formula	symmetry	case	functional	remark	surface energy [J/m²]
Mn2Te3	P63/mcm	(10-11) surface, 6.1 Å film	DFT (PBEsol)	-	0.48
rhombohedral ordered YTe0.5S0.5	R3m	(11-20) slab, 9.9 Å thick	DFT (PBEsol)	-	1.12
hexagonal ScPdGa	P-6m2	(11-20) slab, 8.7 Å thick	MACE-MPA-0 (machine-learned potential)	-	1.32
ThCr2Si2-type BaRu2As2	I4/mmm	(101) surface, 11.8 Å film	MACE-MPA-0 (machine-learned potential)	-	1.12
tetragonal ordered Cd0.2Zn0.8O	I-4	(100) slab, 11.0 Å thick	DFT (PBEsol)	-	1.40
triclinic LaNiCu2	P-1	(110) slab, 12.1 Å thick	r2SCAN meta-GGA	-	1.14
tetragonal Au2AgZn	P4/mmm	(110) slab, 6.3 Å thick	DFT (PBEsol)	-	1.07
rhombohedral Fe4Ni3	R3m	(11-20) slab, 6.2 Å thick	PET-OMat-S (machine-learned potential)	-	2.37
cubic Ba2AuP	Fm-3m	(110) slab, 13.8 Å thick	DFT (PBEsol)	-	0.56
KTlS	P21/m	(100) surface, 11.1 Å film	SevenNet-0 (machine-learned potential)	-	0.09
rhombohedral Ta6Ni7	R-3m	(10-11) slab, 4.1 Å thick	DFT (PBEsol)	-	3.03
tetragonal Ag2Cu7	I4/mmm	(110) slab, 7.7 Å thick	HSE06 hybrid DFT	doubtful: it includes the strain energy of another functional's geometry	1.18
orthorhombic Nb3B4	Immm	(100) slab, 6.3 Å thick	r2SCAN meta-GGA	-	3.33
monoclinic Ni6AuZn5	P2/m	(001) slab, 18.7 Å thick	r2SCAN meta-GGA	doubtful: the cell's symmetry or starting geometry may have kept it from a lower structure	1.75
Hf2MoPtSi2	Pmn21	(100) surface, 11.1 Å film	r2SCAN+rVV10	-	2.74
tetragonal SrMg2InGe	I4mm	(100) slab, 9.1 Å thick	r2SCAN meta-GGA	-	0.87
tetragonal Ni8Sb	I4/mmm	(001) slab, 3.6 Å thick	PBEsol+SOC	doubtful: it includes the strain energy of another functional's geometry	2.13
CaSnO3	Cmcm	(110) surface, 12.0 Å film	r2SCAN meta-GGA	-	1.70
trigonal Ru2RhCo3	P3m1	(11-20) slab, 7.9 Å thick	MACE-MPA-0 (machine-learned potential)	-	2.55
rhombohedral PdNi3	R-3m	(11-20) slab, 6.4 Å thick	PET-OMat-S (machine-learned potential)	-	1.93
tetragonal WSi2C3	I-4m2	(100) slab, 7.8 Å thick	DFT (PBEsol)	-	1.97
tetragonal MnIr4	I4/m	(001) slab, 7.6 Å thick	HSEsol	not the ground state; doubtful: it includes the strain energy of another functional's geometry	3.19
tetragonal W2MoGe3Si3	I4mm	(110) slab, 4.6 Å thick	PET-OMAD-S (machine-learned potential)	-	1.93
orthorhombic HfCoAl2	Cmcm	(001) slab, 6.6 Å thick	DFT (PBEsol)	-	2.25
rhombohedral Ti3InS6	R-3	(11-20) slab, 11.6 Å thick	HSE06 hybrid DFT	doubtful: it includes the strain energy of another functional's geometry	0.34
triclinic ordered Mg2In2.5Ga0.5	P-1	(001) slab, 13.5 Å thick	PET-OMat-S (machine-learned potential)	-	0.49
orthorhombic Ti5Pd	Cmmm	(100) slab, 4.4 Å thick	r2SCAN+SOC	doubtful: it includes the strain energy of another functional's geometry	1.89
tetragonal LaY4Au5	P4/mmm	(110) slab, 10.0 Å thick	r2SCAN+SOC	doubtful: it includes the strain energy of another functional's geometry	1.01
rhombohedral KCaBr3	R-3	(10-11) slab, 12.5 Å thick	r2SCAN meta-GGA	-	0.25
Zr4NiS8	C2/m	(100) surface, 4.2 Å film	PET-OMat-S (machine-learned potential)	-	0.94
tetragonal Mg2Sc2Ir4B	I4/mmm	(101) slab, 9.4 Å thick	DFT (PBEsol)	-	1.65
Cr3CN	Cmcm	(110) surface, 10.5 Å film	HSE06 hybrid DFT	doubtful: it includes the strain energy of another functional's geometry	2.59